DFT results

When an H atom (neighbours Zn at 1.57 Å (which has 2 O), In at 2.08 Å (4 O); nearest O at 2.75 and 2.81 Å) at an O vacancy with one H 3.8 Å away (charge 0; as H on metal; the missing O was bonded to 1 In and 2 Zn; the metals nearest to the vacant site are Zn at 1.8 Å, In at 1.9 Å, Zn at 2.1 Å, Zn at 2.5 Å and Zn at 3.2 Å) in low-density a-InGaZnO4 model with ρ = 5.24 g·cm⁻³ is calculated with LAK on r²SCAN geometries (remark: not checked against measurements; a learned potential made the glass; this form is never the stable one in HSE06), the ¹H isotropic hyperfine coupling constant is 4.1 MHz, the ¹H HFCC (smallest-magnitude principal component) is 3.3 MHz, the intermediate-magnitude principal value of the ¹H hyperfine tensor is 3.6 MHz and the largest-magnitude eigenvalue of the ¹H hyperfine matrix is 5.4 MHz.